formula & case & functional & remark & nuclear quadrupole coupling constant C_Q of ⁷¹Ga [MHz] \\
\hline
a-InGaZnO$_{4}$ at a low density of 5.24 g/cm³ & Ga atom (bonded to 4 O at 1.81 to 1.88 Å) (the 4th highest in coupling of 4 such), non-defective cell, melt-quench realization 3 & r²SCAN with semicore states & such values missed their lab check; a learned potential made the glass & -13.4 \\